## Na2VOF4 [C2/c]
r2SCAN+U results
B0: 45 GPa